{"formula": "HfZr3CN3", "sg": "I4mm", "xc": "DFT (PBE)", "remark": "doubtful: it includes the strain energy of another functional's geometry", "E_f [eV/atom]": -1.58}
{"formula": "novgorodovaite (CaCH2O3Cl)", "case": "neutral carbon interstitial (C_{i}), 32-atom supercell", "xc": "DFT (PBEsol)", "remark": "doubtful", "theoretical largest spacing between adjacent energy levels near the Fermi level [eV]": 1.639}
{"formula": "rh-In2O3(0001) surface", "case": "d_slab = 9.8 Å", "xc": "DFT (PBE)", "average distance from each atom to its closest neighbor [Å]": 2.099, "film thickness (nucleus to nucleus) [Å]": 7.562, "min. internuclear distance [Å]": 2.006}
{"formula": "Ta2O5(010) surface", "sg": "Cmmm", "case": "d_slab = 13.1 Å", "xc": "LAK", "electron affinity (EA) [eV]": 4.41, "experimental value": "Ta2O5 (phase not stated): electron affinity 3.2 eV"}
{"formula": "MnPdTe2(10-10) surface", "sg": "P-3m1", "case": "d_slab = 10.7 Å", "xc": "DFT-LDA", "work function Φ [eV]": 4.98}
{"formula": "cuprite Cu2O", "xc": "MACE-MPA-0 (machine-learned potential)", "E_f [eV/atom]": -0.49, "experimental value": "formation enthalpy -169 kJ/mol, or -0.584 eV/atom (298 K)"}
{"formula": "R8 Si", "sg": "R-3", "case": "neutral hydrogen interstitial (H_{i}), 32-atom supercell, elemental reference states", "xc": "optB88-vdW", "remark": "doubtful: it includes the strain energy of another functional's geometry", "defect formation energy [eV]": 0.92}
{"formula": "B1 InN", "xc": "DFT (PBE)", "remark": "doubtful", "electronic density of states near the Fermi level (within about 0.4 eV) [states/eV per atom]": 0.038}
{"formula": "RuCoAl2", "sg": "P4/mmm", "case": "neutral aluminum antisite on the cobalt site (AlCo), 32-atom supercell, elemental reference states", "xc": "DFT (PBEsol)", "defect formation energy [eV]": 1.03}
{"formula": "HfTa2Mo2WC6", "sg": "Pm", "xc": "DFT (PBEsol)", "ρ [g/cm^3]": 12.70, "average distance from each atom to its closest neighbor [Å]": 2.164, "unit cell dimension a [Å]": 5.409, "unit cell dimension b [Å]": 3.120, "unit-cell parameter c [Å]": 7.655, "lattice parameter β (conventional cell) [degrees]": 90.37}
{"formula": "GeO2", "case": "(100) film, approximately 11 Å thick", "xc": "DFT (PBEsol)", "unit cell dimension a [Å]": 2.887, "unit cell dimension b [Å]": 4.426, "average distance from each atom to its closest neighbor [Å]": 1.858, "geometric thickness (center to center of the outermost atoms) [Å]": 10.79}
{"formula": "Hf2Nb3CN4", "sg": "Cm", "xc": "PET-OMat-S (machine-learned potential)", "E_f [eV/atom]": -1.22}